Simulation summary

gas-phase dissociative ionization e⁻ + ZrCl4(NCMe) → ZrCl4 + MeCN⁺ + 2 e⁻, NCMe: acetonitrile
functional: ωB97M-V//ωB97X-D3(BJ)
remark: not checked against measurements
thermochemical reaction threshold ΔE(0 K): 12.59 eV

Mo in Im-3m, S_Mo at the (112) CTB
functional: RPBE on r²SCAN geometries
remark: not checked against measurements
segregation energy at the site closest to the fault plane (negative = bound): -0.203 eV
ΔE_seg (most favorable site near the fault, negative = segregation favored): -0.559 eV

polar orthorhombic (Pca21) ZrO2 with La on 6.25% of the cation sites, Ge on 3.12% of the cation sites and compensating vacancies on 1.56% of the O sites, stress-free, one quasi-random Zr29La2GeO63 cell, uniform polarization reversal with oxygen crossing the cation planes, through Pbcm
functional: r²SCAN+rVV10
remark: this method missed its lab check; real films switch at far lower fields
intrinsic switching field from the maximum slope of the energy path, forward: 17.7 MV/cm
theoretical intrinsic coercivity from the steepest slope of the polarization-reversal path, backward: 15.5 MV/cm

bare C54-phase TiSi2(001), H2O adsorbed on a full inhibitor layer of (dimethylamino)trimethylsilane (bound by SiMe3(NMe2) → SiC3H9* + C2H6N*; 1.3 per nm²), 10 Pa gas pressure, 1.57 nm² cell
functional: transition-state theory on optB88-vdW//r²SCAN+rVV10
remark: r2SCAN+rVV10 missed its lab check on layers' densities and losses; the slab has a lower form
log10 θ_mol,eq (fractional, non-reactive) at 250 °C: -5.8

beta-Si3N4, C-on-Si substitution, defect charge -2, C1 point symmetry
functional: RPBE at r²SCAN's lattice
remark: the defect has a further local mode, which wasn't calculated
average distance between the defect C atom and 3 neighboring N atoms: 1.510 Å

amorphous In-Ga-Zn oxide (In:Ga:Zn = 3:1:1), In atom (bonded to 4 O; 3.79 Å from the defect) at interstitial H (charge -1; as a hydroxyl; nearest metals In at 2.6 Å, In at 2.6 Å, In at 3.2 Å, Ga at 3.3 Å and Zn at 3.7 Å)
functional: HSE06 on r²SCAN geometries
remark: such values missed their lab check, which had only other elements; a learned potential made the glass; metals trap two of the electrons, and in HSE06 such forms are almost never as stable as charge +1
¹¹⁵In quadrupolar coupling constant C_Q: 212 MHz

a-Ga-Zn-O (cation ratio Ga:Zn = 1:1), Zn atom (neighbours O at 1.92, 1.92 and 2.00 Å; nearest metal Ga at 2.68 Å; 1.82 Å from the defect) at an O vacancy (charge +1; the missing O was bonded to 1 Ga and 2 Zn; nearest metals Ga at 1.6 Å, Zn at 1.8 Å, Zn at 2.3 Å, Ga at 3.1 Å and Ga at 3.5 Å)
functional: LAK on r²SCAN geometries
remark: not checked against measurements; a learned potential made the glass; the isotropic part lacks core polarization; this form is never the stable one in HSE06
⁶⁷Zn isotropic hyperfine parameter A_iso: 69.0 MHz
⁶⁷Zn HFC tensor principal value of least magnitude: 56.0 MHz
principal ⁶⁷Zn HFCC (middle in magnitude): 62.0 MHz
largest-magnitude principal value of the ⁶⁷Zn hyperfine tensor: 88.0 MHz

La_Al in the Ru(0001)/a-Al2O3/Ru(0001) stack, interface 1, 2.8 Å from the electrode's outermost plane, site bonded to 3 O and 2 Ru, 10.5×10¹³ /cm²
functional: DFT (PBEsol)
remark: one site in one model; the defect moves or rebonds away from this site; includes another atom's leaving its site; another form of the defect shifts it differently; only its sign was checked against measurements
ΔSBH for electrons (positive = increase in effective work function): 0.00 eV